DD-RSH-CAM gives a substitutional Sr impurity at the Al site in cubic AlGa3P4 in P-43m (atomically ordered alloy) a distance from the Sr atom to its nearest neighbour, P (charge +1) of 2.77 Å, a displacement of the Sr atom from the lattice site (charge +1) of 0.68 Å, a distance from the Sr atom to its nearest neighbour, P (charge 0) of 2.77 Å, a displacement of the Sr atom from the lattice site (charge 0) of 0.48 Å, a distance from the Sr atom to its nearest neighbour, P (charge -1) of 2.75 Å and a displacement of the Sr atom from the lattice site (charge -1) of 0.11 Å.